Calculated properties

Calculations on substitutional iron on the silicon site (Fe(Si)) in orthorhombic HgCu2SiSe4 [Pmn21, No. 31] (substitution level 1/4) with LDA yield a calculated energy gap between occupied and unoccupied states of 0.000 eV. Calculations on substitutional antimony on the selenium site (Sb(Se)) (site 2 of 3) in monoclinic As2Se3 (substitution level 1/24) with rVV10 yield a calculated energy gap between occupied and unoccupied states of 0.198 eV. With rVV10, we obtain for a substitutional selenium atom (Se(P)) (site 4 of 4) in orthorhombic P [Amm2, No. 38] (substitution level 1/24) a calculated energy gap between occupied and unoccupied states of 0.000 eV. Calculations on a neutral vacant bromine site (Va(Br)) in orthorhombic EuBrI [Pnma, No. 62] (periodic cell with 24 atoms) with HISS yield a calculated energy gap between occupied and unoccupied states of 0.738 eV, a total spin moment per cell of 57 μB and a largest atomic spin magnetic moment of 7.025 μB. With HSE06, we obtain for hexagonal Au2Sr2PAs [P-6m2, No. 187] a calculated energy gap between occupied and unoccupied states of 0.000 eV. With HSE06, we obtain for substitutional boron on the silicon site (B(Si)) (site 1 of 3) in tetragonal Sn2Si3 [I-4m2, No. 119] (x_B = 16.7%) a calculated energy gap between occupied and unoccupied states of 0.000 eV. Calculations on substitutional tin on the boron site (Sn(B)) in rhombohedral Be2H4BNO3F2 [R3, No. 146] (substitution level 1/4) with DD-RSH-CAM yield a calculated energy gap between occupied and unoccupied states of 4.908 eV, a total spin moment per cell of 1 μB and a largest atomic spin magnetic moment of 0.155 μB. With HSE06, we obtain for Mo substituting for Sn in Cu2HgSnTe4 [I-42m] (1 in 4) a calculated energy gap between occupied and unoccupied states of 0.000 eV. With DD-RSH-CAM, we obtain for B substituting for N (site 2 of 2) in AgC4N3 [Ima2] (5.56% B) a calculated energy gap between occupied and unoccupied states of 3.386 eV. With rSCAN, we obtain for orthorhombic Hg3CdSe4 [Pmn21, No. 31] a calculated energy gap between occupied and unoccupied states of 0.000 eV. Calculations on trigonal TlAg2NaSe2 [P-3m1, No. 164] with vdW-DF yield a calculated energy gap between occupied and unoccupied states of 0.069 eV. Calculations on a neutral native cesium interstitial (Cs(i)) in trigonal CrMgCs2H6 [P-3m1, No. 164] (periodic cell with 30 atoms) with HSE06 yield a calculated energy gap between occupied and unoccupied states of 0.000 eV, a total spin moment per cell of 5 μB and a largest atomic spin magnetic moment of 1.870 μB. With B1WC, we obtain for F substituting for O (1-fold site) in VMoO5 [P4/n] (10% F) a calculated energy gap between occupied and unoccupied states of 0.000 eV, a total spin moment per cell of 3 μB and a largest atomic spin magnetic moment of 1.849 μB. With HSE06, we obtain for Pd substituting for Cu in chalcopyrite CuBSe2 [I-42d] (6.25% Pd) a calculated energy gap between occupied and unoccupied states of 1.160 eV, a total spin moment per cell of 1 μB and a largest atomic spin magnetic moment of 0.526 μB. With HSE06+D3(BJ), we obtain for a neutral vacant indium site (Va(In)) (site 2 of 7) in trigonal GaIn7Te3Se5 [P3m1, No. 156] (periodic cell with 48 atoms) a calculated energy gap between occupied and unoccupied states of 0.000 eV. Calculations on Zn substituting for Hg (next to 2 Se and 2 Te) in Hg4SSe2Te [Pmm2] (1 in 16) with HSE06 yield a calculated energy gap between occupied and unoccupied states of 0.000 eV.